{"formula": "CoPtPdMn", "sg": "Pmmm", "xc": "PBE", "remark": "not the ground state", "theoretical density [g cm⁻³]": 12.30, "mean nearest-neighbor separation [Å]": 2.688, "cell parameter a [Å]": 3.729, "b-axis length [Å]": 3.871, "c-axis lattice parameter [Å]": 3.885, "mean Mn-site bond distance (CN = 12) [Å]": 2.707}